{"formula": "O-vacancy defect in amorphous InGaZnO4", "case": "168-atom sample no. 6", "xc": "HISS + transition-state theory with r2SCAN prefactors", "remark": "a learned potential made the glass; not checked against measurements; the highest saddle's energy is only estimated", "Ea(D) of the defect (q = +2, 100–400 °C) [eV]": 1.45, "log10 D0 (cm²/s), q = +2, 100–400 °C": -2.2}